harmonic transition-state theory on rev-vdW-DF2 run on the reaction RhCp(CO)2* + H* → Rh(CO)2* + CpH* on Rh(100) (remark: this method missed its lab check on barriers; an adsorbate's ring lies on the surface, and has nearly left its metal; the saddle is only one stage's, and another may be higher; DFT didn't follow the whole path) finished: log10 k_fwd (s⁻¹ per site, unit coverages) at 200 °C = 1.7, log10 k_fwd (s⁻¹ per site, unit coverages) at 300 °C = 3.7, log10 k_fwd (s⁻¹ per site, unit coverages) at 400 °C = 5.1
harmonic transition-state theory on optB88-vdW//rev-vdW-DF2 run on the reaction Al(C2H5)2(Cp)* → Al(C2H5)(Cp)* + C2H5* on Al/Sc-terminated Al3Sc(111) (remark: the same calculation in rev-vdW-DF2 missed its lab check on barriers; an adsorbate's ring lies on the surface, and has nearly left its metal) finished: log10 of the forward rate coefficient in s⁻¹ at 200 °C = 9.1, log10 of the forward rate coefficient in s⁻¹ at 300 °C = 9.8, log10 of the forward rate coefficient in s⁻¹ at 400 °C = 10.3
harmonic transition-state theory on r2SCAN+rVV10//rev-vdW-DF2 run on the reaction Al(C2H5)(acac)* → Al(C2H5)* + acac* on Al/Ru-terminated RuAl(110), acac: acetylacetonate (remark: the same calculation in rev-vdW-DF2 missed its lab check on barriers; DFT didn't follow the whole path; the slab's lower magnetic state isn't used) finished: log10 of the forward rate coefficient in s⁻¹ at 200 °C = 3.3, log10 of the forward rate coefficient in s⁻¹ at 300 °C = 5.2, log10 of the forward rate coefficient in s⁻¹ at 400 °C = 6.6, log10 of the backward rate constant in site⁻¹ s⁻¹ at 300 °C and unit coverages = 10.1
harmonic transition-state theory on RPBE//rev-vdW-DF2 run on the reaction MoOF4* + B* → MoOF3* + BF* on Mo(110) precovered with 23.2 B per nm², 1.12 nm² cell (remark: the barrier may be too high, as the path starts above the reactants' lowest state; the barrier may be too low, as DFT didn't follow the whole path; DFT didn't follow the whole path; may be too fast, as any rise to the separated fragments isn't counted) finished: log10 k_fwd (s⁻¹ per site, unit coverages) at 200 °C = 5.9, log10 k_fwd (s⁻¹ per site, unit coverages) at 300 °C = 7.1, log10 k_fwd (s⁻¹ per site, unit coverages) at 400 °C = 8.0
harmonic transition-state theory on RPBE//rev-vdW-DF2 run on CH3CH2OH* → CH3CHOH* + H* step on the (0001) facet of Ru precovered with 1.3 DMBD per nm², 1.59 nm² cell, dmbd: 2,3-dimethylbutadiene (remark: the reactant is unbound in this method, so this means little) finished: log10 of the forward rate coefficient in s⁻¹ at 200 °C = 4.2, log10 of the forward rate coefficient in s⁻¹ at 300 °C = 5.6, log10 of the forward rate coefficient in s⁻¹ at 400 °C = 6.7
harmonic transition-state theory on r2SCAN+rVV10//rev-vdW-DF2 run on cleavage of hydrogen from surface-bound CH2C(CH2)NH2, with CH2C(CH2)NH and H both staying adsorbed, on NiAl(100) terminated by aluminum (remark: the same calculation in rev-vdW-DF2 missed its lab check on barriers) finished: log10 of the forward rate coefficient in s⁻¹ at 200 °C = 4.9, log10 of the forward rate coefficient in s⁻¹ at 300 °C = 6.2, log10 of the forward rate coefficient in s⁻¹ at 400 °C = 7.2, log10 of the backward rate constant in site⁻¹ s⁻¹ at 300 °C and unit coverages = -5.2
harmonic transition-state theory on r2SCAN+rVV10//rev-vdW-DF2 run on ring scission of cyclo[CCCHCHCHCH]* giving the open chain CCHCHCHCHC* on Si-terminated Mo5Si3(110) (remark: the same calculation in rev-vdW-DF2 missed its lab check on barriers) finished: log10 of the forward rate coefficient in s⁻¹ at 200 °C = -3.5, log10 of the forward rate coefficient in s⁻¹ at 300 °C = -0.5, log10 of the forward rate coefficient in s⁻¹ at 400 °C = 1.6, base-10 logarithm of the reverse reaction rate constant in s⁻¹ at 300 °C = 4.4
harmonic transition-state theory on optB88-vdW//rev-vdW-DF2 run on decomposition of surface-bound CH2C(O)CHCHCHCH to surface-bound CH2C(O)CHCHCHC and hydrogen adatom on Pt(111) (remark: the same calculation in rev-vdW-DF2 missed its lab check on barriers) finished: log10 of the forward rate coefficient in s⁻¹ at 200 °C = 4.6, log10 of the forward rate coefficient in s⁻¹ at 300 °C = 6.1, log10 of the forward rate coefficient in s⁻¹ at 400 °C = 7.2, log10 of the backward rate constant in site⁻¹ s⁻¹ at 300 °C and unit coverages = 7.1
harmonic transition-state theory on rev-vdW-DF2 run on Cu(acac)2* → Cu(CH3C(O)CHC(CH2)O)(acac)* + H* step on Al-terminated θ-CuAl2(001) with 5.5 C2H5 per 100 Å² preadsorbed, 1.83 nm² cell, acac: acetylacetonate (remark: this method missed its lab check on clean surfaces' barriers; the surface itself rearranges; the layer rearranges into a higher form than its reference, and a lower one may exist; an adsorbed state may be short-lived; it may split as it lands; may be too fast, as any rise to the separated fragments isn't counted) finished: log10 of the forward rate coefficient in s⁻¹ at 200 °C = 1.9, log10 of the forward rate coefficient in s⁻¹ at 300 °C = 3.9, log10 of the forward rate coefficient in s⁻¹ at 400 °C = 5.3
harmonic transition-state theory on rev-vdW-DF2 run on decomposition of surface-bound CH3NC(CH3)(O)O to surface-bound CH3NC(CH3)O and oxygen adatom on Cu(111) (remark: this method missed its lab check on barriers) finished: log10 of the forward rate coefficient in s⁻¹ at 200 °C = 11.4, log10 of the forward rate coefficient in s⁻¹ at 300 °C = 11.7, log10 of the forward rate coefficient in s⁻¹ at 400 °C = 11.9, log10 of the backward rate constant in site⁻¹ s⁻¹ at 300 °C and unit coverages = 0.4
harmonic transition-state theory on RPBE//rev-vdW-DF2 run on reaction Ir(cod)(Cp)* → Ir(Cp)* + cod* on Ir(111) precovered with 1.2 (Cp) per nm², 1.61 nm² cell, cod: 1,5-cyclooctadiene (remark: a stray imaginary mode, so a lower structure may lie near; DFT didn't follow the whole path; may be too fast, as any rise to the separated fragments isn't counted; the reactant is unbound in this method, so this means little) finished: log10 of the forward rate coefficient in s⁻¹ at 200 °C = -14.0, log10 of the forward rate coefficient in s⁻¹ at 300 °C = -9.1, log10 of the forward rate coefficient in s⁻¹ at 400 °C = -5.7
harmonic transition-state theory on rev-vdW-DF2 run on cleavage of hydrogen from surface-bound CH2N, with HCN and H both staying adsorbed, on Ni2Al3(10-11) terminated by aluminum (remark: this method missed its lab check on barriers) finished: log10 of the forward rate coefficient in s⁻¹ at 200 °C = 1.2, log10 of the forward rate coefficient in s⁻¹ at 300 °C = 3.3, log10 of the forward rate coefficient in s⁻¹ at 400 °C = 4.8, log10 of the backward rate constant in site⁻¹ s⁻¹ at 300 °C and unit coverages = 3.5
harmonic transition-state theory on RPBE//rev-vdW-DF2 run on formation of Al(N(CH3)2)3Cl* and Ti(CH3)Cl2* from Al(N(CH3)2)3* and Ti(CH3)Cl3* on the Al termination of Al3Ti(110) finished: log10 k_fwd (s⁻¹ per site, unit coverages) at 200 °C = -0.9, log10 k_fwd (s⁻¹ per site, unit coverages) at 300 °C = 1.6, log10 k_fwd (s⁻¹ per site, unit coverages) at 400 °C = 3.4, log10 of the backward rate constant in site⁻¹ s⁻¹ at 300 °C and unit coverages = 7.6
harmonic transition-state theory on r2SCAN+rVV10//rev-vdW-DF2 run on reaction Hf(N(CH3)2)2(NH3)(Cp)* → Hf(N(CH3)2)(NH3)(Cp)* + N(CH3)2* on Hf/N-terminated HfN(100) (remark: the same calculation in rev-vdW-DF2 missed its lab check on barriers; the barrier may be too low, as DFT didn't follow the whole path) finished: log10 of the forward rate coefficient in s⁻¹ at 200 °C = 3.9, log10 of the forward rate coefficient in s⁻¹ at 300 °C = 5.5, log10 of the forward rate coefficient in s⁻¹ at 400 °C = 6.6, log10 of the backward rate constant in site⁻¹ s⁻¹ at 300 °C and unit coverages = 3.1
harmonic transition-state theory on r2SCAN+rVV10//rev-vdW-DF2 run on cleavage of SiCl4* into SiCl3* and Cl* on NiSi(111) with Ni/Si termination and 6.9 preadsorbed Cl per nm², 1.16 nm² cell (remark: the same calculation in rev-vdW-DF2 missed its lab check on clean surfaces' barriers; the saddle has no imaginary mode on a rigid slab; the saddle is mainly another motion than the bond's breaking; may be too fast, as any rise to the separated fragments isn't counted) finished: log10 of the forward rate coefficient in s⁻¹ at 200 °C = -11.6, log10 of the forward rate coefficient in s⁻¹ at 300 °C = -7.5, log10 of the forward rate coefficient in s⁻¹ at 400 °C = -4.6, log10 γ (reaction probability per gas-phase collision with the surface, no blocking by the layer, 300 °C) = -20.1
harmonic transition-state theory on r2SCAN+rVV10//rev-vdW-DF2 run on transfer of one hydrogen atom from Si3H8* to the surface, leaving SiH3SiH2SiH2*, on CoSi(100) (Co/Si-terminated, 4.3 preadsorbed PF3/nm²), 1.17 nm² cell (remark: the same calculation in rev-vdW-DF2 missed its lab check on clean surfaces' barriers; the slab's lower magnetic state isn't used) finished: log10 of the forward rate coefficient in s⁻¹ at 200 °C = 12.2, log10 of the forward rate coefficient in s⁻¹ at 300 °C = 12.3, log10 of the forward rate coefficient in s⁻¹ at 400 °C = 12.4, log10 γ (reaction probability per gas-phase collision with the surface, no blocking by the layer, 300 °C) = 0.0
harmonic transition-state theory on rev-vdW-DF2 run on HCl* dissociation to Cl* and H* on the Si/Ti-terminated Ti5Si3(0001) surface (remark: this method missed its lab check on barriers; the program warned about an electronic state; the saddle is mainly another motion than the bond's breaking) finished: log10 of the forward rate coefficient in s⁻¹ at 200 °C = 12.8, log10 of the forward rate coefficient in s⁻¹ at 300 °C = 12.8, log10 of the forward rate coefficient in s⁻¹ at 400 °C = 12.8, log10 of the backward rate constant in site⁻¹ s⁻¹ at 300 °C and unit coverages = -18.0, base-10 logarithm of the reactive sticking coefficient at 300 °C = 0.0
harmonic transition-state theory on RPBE//rev-vdW-DF2 run on the reaction SiH2I2* → SiHI2* + H* on Si-terminated NbSi2(10-12) precovered with 16.3 F per nm², 1.53 nm² cell (remark: the surface itself rearranges; it may split as it lands; the layer has a lower arrangement that the search missed; the layer rearranges into a higher form than its reference, and a lower one may exist; may include a further rebuilding of the surface; only an estimate, as no saddle converged; the reactant is unbound in this method, so this means little) finished: log10 of the forward rate coefficient in s⁻¹ at 200 °C = -14.9, log10 of the forward rate coefficient in s⁻¹ at 300 °C = -10.1, log10 of the forward rate coefficient in s⁻¹ at 400 °C = -6.7
harmonic transition-state theory on optB88-vdW//rev-vdW-DF2 run on SiH3N(CH3)2(ads) → N(CH3)2(ads) + SiH3(ads) on Si-terminated MoSi2(112) (tetragonal phase) precovered with 14.5×10¹⁴ F atoms/cm², 1.24 nm² cell (remark: the same calculation in rev-vdW-DF2 missed its lab check on clean surfaces' barriers; the surface itself rearranges; the layer has a lower arrangement that the search missed; the barrier may be too high, as the path starts above the reactants' lowest state; the layer rearranges into a higher form than its reference, and a lower one may exist; may include a further rebuilding of the surface; may be too fast, as any rise to the separated fragments isn't counted) finished: log10 of the forward rate coefficient in s⁻¹ at 200 °C = -19.4, log10 of the forward rate coefficient in s⁻¹ at 300 °C = -14.1, log10 of the forward rate coefficient in s⁻¹ at 400 °C = -10.3
harmonic transition-state theory on r2SCAN+rVV10//rev-vdW-DF2 run on the reaction SiHCl3* → SiCl3* + H* on Si-terminated CoSi2(111) precovered with 6.3 CH2CHCH2 per nm², 1.12 nm² cell (remark: the same calculation in rev-vdW-DF2 missed its lab check on clean surfaces' barriers; the surface itself rearranges; the barrier may be too high, as the path starts above the reactants' lowest state; the layer rearranges into a higher form than its reference, and a lower one may exist; the search may have missed a lower arrangement of the layer; the barrier may be too low, as DFT didn't follow the whole path; may be too fast, as any rise to the separated fragments isn't counted) finished: log10 of the forward rate coefficient in s⁻¹ at 200 °C = -11.4, log10 of the forward rate coefficient in s⁻¹ at 300 °C = -7.3, log10 of the forward rate coefficient in s⁻¹ at 400 °C = -4.4
harmonic transition-state theory on rev-vdW-DF2 run on CH3CH2CH2CH2(ads) → CH3CH2CH2CH(ads) + H(ads) on TiSi(210) (Si termination, b < c < a setting) (remark: this method missed its lab check on barriers; the barrier may be too low, as DFT didn't follow the whole path) finished: log10 of the forward rate coefficient in s⁻¹ at 200 °C = 6.7, log10 of the forward rate coefficient in s⁻¹ at 300 °C = 7.7, log10 of the forward rate coefficient in s⁻¹ at 400 °C = 8.5, log10 of the backward rate constant in site⁻¹ s⁻¹ at 300 °C and unit coverages = 4.8